Simulation summary

CuPtCeLaMg$_4$ (Amm2, No. 38) by GGA-PBEsol -> average nearest-neighbor distance around Ce (CN = 13) 3.295 Å